Simulation summary

VAg3 [Pm-3m] (+1% uniaxial strain along [111]) was studied in PBE, where its V/N equals 17.7 Å^3/atom.